intergranular diffusion of Si along the Σ9 (114)[1-10] symmetric tilt boundary in fcc Rh was studied in r²SCAN (remark: this method missed its lab check), where its migration energy of the Si–vacancy pair on Rh sites along [1-10] equals 1.06 eV, its migration energy of the Si–vacancy pair on Rh sites along [22-1] equals 1.23 eV, its diffusion barrier of the Si interstitial or interstitialcy along [1-10] equals 0.46 eV and its diffusion barrier of the Si interstitial or interstitialcy along [22-1] equals 1.94 eV.